DFT results

| crystal | space group | method | result |
|---|---|---|---|
| Mo3HfCN3 | P4mm | AM05 | density of states within about 0.2 eV of the Fermi level 0.601 states/eV per atom |
| ScCo2Ag | P4/mmm | WC | density of states within about 0.2 eV of the Fermi level 1.000 states/eV per atom; mean Fermi velocity 2.227 10⁵ m/s; spin polarisation near the Fermi level -86.08 %; largest spin moment on one atom 1.013 μB |